Calculations on [CrF2(OH)(H2O)3] in aqueous solution (octahedral, S = 3/2) with ωB97M-V/SMD//B3LYP-D4 with no outer waters yield a WBO(Cr–F) of 0.45, a Wiberg index for the chromium–hydroxide bond of 0.62, a lowest Cr–OH2 Wiberg bond index of 0.23 and a max Wiberg BO for Cr–aqua bonds of 0.29.